Calculated properties

With EAM (force field), we obtain for Fe<sub>5</sub>Ni in Cmmm, #65 (+6.75% shear strain between [100] and [010]) an energy relative to the unstrained cell of 3.498 meV/atom and a shear stress of 1.488 GPa. With DFT (PBEsol), we obtain for hexagonal close-packed lanthanum (+1.6% biaxial strain in the (0001) plane) (remark: doubtful) an energy relative to the unstrained cell of 2.235 meV/atom. Calculations on L12 Ni<sub>3</sub>Fe (+1% biaxial strain in the (001) plane) with MACE-MPA-0 (machine-learned potential) yield an energy relative to the unstrained cell of 1.941 meV/atom and a mean in-plane stress, positive in tension of 2.712 GPa. Calculations on InAl<sub>2</sub>N<sub>3</sub> in P3m1, #156 (-3% biaxial strain in the (0001) plane) with PET-OMat-S (machine-learned potential) yield an energy relative to the unstrained cell of 26.37 meV/atom and a mean in-plane stress, positive in tension of -12.12 GPa. With rigid-ion Morse (force field), we obtain for Ruddlesden-Popper Sr<sub>2</sub>ZrO<sub>4</sub> in I4/mmm, #139 (-4.5% biaxial strain in the (001) plane) an energy relative to the unstrained cell of 77.01 meV/atom and a mean in-plane stress, positive in tension of -19.54 GPa. Calculations on GeSn<sub>2</sub>N<sub>4</sub> in P2<sub>1</sub>/m, #11 (-2% uniaxial strain along [001]) with MACE-MPA-0 (machine-learned potential) yield an energy relative to the unstrained cell of 2.121 meV/atom and a uniaxial stress, positive in tension of -2.192 GPa. Calculations on Sb<sub>2</sub>Se<sub>2</sub>Te in R3m, #160 (+2% biaxial strain in the (0001) plane, other dimensions held) with PBE+D3(BJ) yield an energy relative to the unstrained cell of 7.409 meV/atom and a mean in-plane stress, positive in tension of 2.085 GPa. With MEAM (force field), we obtain for rock-salt TiC in Fm-3m (+3% biaxial strain in the (111) plane) an energy relative to the unstrained cell of 25.38 meV/atom and a mean in-plane stress, positive in tension of 11.93 GPa. Calculations on SrPb<sub>3</sub> in Pm-3m, #221 (-1% biaxial strain in the (001) plane) with SevenNet-0 (machine-learned potential) yield an energy relative to the unstrained cell of 0.695 meV/atom and a mean in-plane stress, positive in tension of -0.359 GPa. Calculations on Co in Fm-3m (+1.2% biaxial strain in the (001) plane) with PET-OMat-S (machine-learned potential) yield an energy relative to the unstrained cell of 2.219 meV/atom and a mean in-plane stress, positive in tension of 2.616 GPa. Calculations on In4O4SeS in P-6m2 (-0.5% biaxial strain in the (0001) plane) with DFT-LDA yield an energy relative to the unstrained cell of 0.575 meV/atom and a mean in-plane stress, positive in tension of -1.070 GPa. Calculations on a nanosheet of ordered In<sub>0.75</sub>Ga<sub>0.25</sub>Te (+3% biaxial strain in its plane) with PET-OMAD-S+D3(BJ) (machine-learned potential) yield an energy relative to the unstrained cell of 11.65 meV/atom and a mean in-plane stress, positive in tension of 1.545 N/m. Calculations on TaTi<sub>3</sub>Si<sub>4</sub> in Pmmm, #47 (+1.6% uniaxial strain along [100], other dimensions held) with PET-OMAD-S (machine-learned potential) yield an energy relative to the unstrained cell of 2.453 meV/atom and a uniaxial stress, positive in tension of 3.426 GPa. With DFT (PBEsol), we obtain for zinc-blende Si<sub>0.5</sub>Ge<sub>0.5</sub> (-0.75% biaxial strain in the (001) plane) an energy relative to the unstrained cell of 1.217 meV/atom and a mean in-plane stress, positive in tension of -1.169 GPa. Calculations on TiGeSi in F222, #22 (+1.5% uniaxial strain along [001]) with DFT (PBE) (remark: doubtful) yield an energy relative to the unstrained cell of 3.470 meV/atom. With DFT (PBEsol), we obtain for Pt2NCl in P-4m2 (-0.8% biaxial strain in the (001) plane) an energy relative to the unstrained cell of 1.015 meV/atom and a mean in-plane stress, positive in tension of -1.267 GPa. Calculations on Al<sub>5</sub>InN<sub>6</sub> in P-3m1, #164 (+3.6% shear strain between [1-100] and [0001]) with DFT-LDA yield an energy relative to the unstrained cell of 6.128 meV/atom and a shear stress of 6.219 GPa. With PBE+D3, we obtain for GeSSe in P3m1, #156 (-1.6% biaxial strain in the (0001) plane) an energy relative to the unstrained cell of 4.832 meV/atom and a mean in-plane stress, positive in tension of -2.400 GPa. Calculations on VNbO4 in P21 (+3% uniaxial strain along [100], other dimensions held) with SevenNet-0 (machine-learned potential) yield an energy relative to the unstrained cell of 4.911 meV/atom and a uniaxial stress, positive in tension of 4.673 GPa. Calculations on Ba<sub>2</sub>TiTaO<sub>6</sub> in P4/mmm, #123 (-3% biaxial strain in the (110) plane, other dimensions held) with DFT (PBEsol) (remark: doubtful) yield an energy relative to the unstrained cell of 36.86 meV/atom. With r2SCAN meta-GGA, we obtain for Ga<sub>6</sub>P<sub>2</sub>AsSb<sub>3</sub> in Pm, #6 (-2.4% biaxial strain in the (001) plane) an energy relative to the unstrained cell of 13.90 meV/atom and a mean in-plane stress, positive in tension of -3.865 GPa. With SevenNet-0 (machine-learned potential), we obtain for ordered Hf<sub>0.5</sub>Zr<sub>0.25</sub>Ti<sub>0.25</sub>O<sub>2</sub> in Cm, #8 (-2% biaxial strain in the (010) plane) an energy relative to the unstrained cell of 11.19 meV/atom and a mean in-plane stress, positive in tension of -6.727 GPa. Calculations on lithium arsenate in Pmn2<sub>1</sub>, #31 (+1% biaxial strain in the (001) plane) with PET-OMAD-S (machine-learned potential) yield an energy relative to the unstrained cell of 0.913 meV/atom and a mean in-plane stress, positive in tension of 1.363 GPa. With GFN1-xTB (tight binding), we obtain for Pb4SeTe3 in R-3m (+2.4% biaxial strain in the (0001) plane) an energy relative to the unstrained cell of 7.701 meV/atom and a mean in-plane stress, positive in tension of 1.813 GPa.